Calculated properties

Task: estimate the DFT (PBE) result for tetragonal Ba2 O6 Sb1 Sc1 (P4/mmm) (P4/mmm ordering, 67% unlike pairs).
Answer: energy relative to the Fm-3m ordering 34.87 meV/atom